First-principles data

formula; symmetry; case; theory; remark; result; measured
LaCrGe3; P63/mmc; Ni substituting for Cr, 16.7% Ni; PBE; -; "density of states within about 0.4 eV of the Fermi level 0.449 states/eV per atom; spin polarisation near the Fermi level -2.97 %; net spin moment of the cell 7.366 μB; largest spin moment on one atom 1.755 μB"; -
Fe7Co; Im-3m; -; PBE; -; "density of states within about 0.4 eV of the Fermi level 0.905 states/eV per atom; spin polarisation near the Fermi level 13.55 %; largest spin moment on one atom 2.253 μB"; -
Cu2Sb-type MnAlGe; P4/nmm; -; PBEsol; -; "density of states within about 0.4 eV of the Fermi level 0.501 states/eV per atom; spin polarisation near the Fermi level -37.50 %; largest spin moment on one atom 1.743 μB"; ordered moment 1.7 μB (Cu2Sb type, for Mn, M(I) site)
TiNb3C2N2; P3m1; Hf substituting for Nb (site 5 of 6), 16.7% Hf; r2SCAN; -; density of states within about 0.4 eV of the Fermi level 0.496 states/eV per atom; -
C49-TiSi2; -; -; revTPSS; -; density of states within about 0.4 eV of the Fermi level 0.287 states/eV per atom; -
NbSb2O3; P4/mmm; -; WC; -; density of states within about 0.4 eV of the Fermi level 0.394 states/eV per atom; -
ZrTiSi4; F222; Hf substituting for Zr, 16.7% Hf; optB88-vdW; -; density of states within about 0.4 eV of the Fermi level 0.360 states/eV per atom; -
ordered Ta0.5Nb0.5C; #164; -; PW91; -; density of states within about 0.4 eV of the Fermi level 0.222 states/eV per atom; -
PtCu3Al6 intermetallic; #156; neutral Al-on-Cu antisite (site 2 of 3), 30-atom simulation cell; LAK; -; density of states within about 0.4 eV of the Fermi level 0.243 states/eV per atom; -
TiWAl6 intermetallic; #123; -; AM05; -; density of states within about 0.4 eV of the Fermi level 0.366 states/eV per atom; -
GeSi2C2Sn; #156; P substitutional on C (next to 4 Si), site fraction 1/8; LAK; -; density of states within about 0.4 eV of the Fermi level 0.091 states/eV per atom; -
AgPt intermetallic; #123; -; LDA; doubtful; density of states within about 0.4 eV of the Fermi level 0.656 states/eV per atom; -
AuAg3 intermetallic; #194; Ni substitutional on Au, site fraction 1/6; PBE; doubtful; density of states within about 0.4 eV of the Fermi level 0.298 states/eV per atom; -
ordered PtSe1.25Te0.75; #156; Bi substitutional on Se (site 3 of 5), x_Bi = 6.67%; LDA; -; density of states within about 0.4 eV of the Fermi level 0.323 states/eV per atom; -
MoVS2Te2; #187; -; PBE+D3(BJ); -; "density of states within about 0.4 eV of the Fermi level 0.474 states/eV per atom; spin polarisation near the Fermi level -19.77 %; largest spin moment on one atom 0.684 μB"; -
HfTa2C3; C2/m; O substituting for C (site 1 of 2), 1 in 15; AM05; -; density of states within about 0.4 eV of the Fermi level 0.272 states/eV per atom; -